{"formula": "Pt2PdNiSi4", "sg": "Pm", "xc": "WC", "mean density of states in a window of roughly ±0.2 eV centred on EF [states/eV per atom]": 0.277}
{"formula": "B2 HgCa", "xc": "WC+SOC", "remark": "doubtful", "mean density of states in a window of roughly ±0.2 eV centred on EF [states/eV per atom]": 0.632, "average electron speed at the Fermi level [10⁵ m/s]": 6.104}